DFT results

rock-salt sodium fluoride, (001) slab, d_slab = 11.4 Å by HSE06@PBE => electron affinity 0.83 eV
orthorhombic SnSi₅ (Imm2), (010) slab, slab thickness 17.8 Å, H-passivated by HSE06 => theoretical band gap 1.12 eV
trigonal In₄Ga₄Al₄Sb₁₁As (P3m1) by PBEsol => lattice constant a 8.824 Å, lattice constant c 10.78 Å
kyanite (Al₂SiO₅) (P1̄), gallium dopant on an aluminum site (GaAl) (site 2 of 4), 1 out of 8 by r2SCAN => lattice constant a 5.598 Å, lattice constant b 7.150 Å, lattice constant c 7.877 Å, mean distance from the doped site to its 6 nearest neighbours 1.976 Å, change in volume per atom 1.230 %
tetragonal RhCuAl₄ (I422) by PBE => density of states within about 0.4 eV of the Fermi level 0.415 states/eV per atom
orthorhombic GeHfO₄ (Cmmm), (100) slab, d_slab = 13.1 Å by HSE06@PBE => ionization potential 9.12 eV
beta-brass (CuZn), (110) slab, d_slab = 6.2 Å by PBE+D3(BJ) (remark: doubtful: it includes the strain energy of another functional's geometry) => surface energy 1.80 J/m2
tetragonal rubidium tetrachlorocadmate (I4/mmm), (100) slab, d_slab = 13.0 Å by r2SCAN => ionization potential 6.49 eV